LaF3(0001), reaction La* + 3 F* + 3 HBr(g) → La vacancy + LaBr3(g) + 3 HF(g) at a top La atom (originally bonded to 9 F), 1.33 nm² cell by r2SCAN+rVV10 (remark: this method missed its lab check on which materials etch) -> overall reaction energy per atom removed 6.27 eV
fluorinated wurtzite ZnO (10-10) surface with an F coverage of 11.9 nm⁻², reaction Zn* + 2 F* + H(Me2amd)(g) → Zn vacancy + ZnF(Me2amd)(g) + HF(g) (Me2amd = N,N'-dimethylacetamidinate) at a top Zn atom (originally bonded to 4 F and 1 O), lateral cell area of 1.34 nm² by ωB97M-V//r2SCAN+rVV10 (remark: r2SCAN+rVV10 missed its lab check on which materials etch; the surface is metastable, as it has a lower form) -> overall reaction energy per atom removed 2.54 eV
δ-ZnCl2(100), reaction Zn* + 2 Cl* + 2 HCOOH(g) → Zn vacancy + Zn(HCOO)2(g) + 2 HCl(g) at a top Zn atom (originally bonded to 4 Cl), 1.82 nm² cell by ωB97M-V//r2SCAN+rVV10 (remark: r2SCAN+rVV10 missed its lab check on which materials etch) -> overall reaction energy per atom removed 3.36 eV
HfF4(100) slab with one more HfF4 unit, reaction Hf* + 4 F* + 4 CH4(g) → Hf(CH3)4(g) + 4 HF(g) at the added Hf atom (originally bonded to 6 F), lateral cell area of 1.52 nm² by r2SCAN+rVV10 (remark: this method missed its lab check on which materials etch) -> overall reaction energy per atom removed 11.97 eV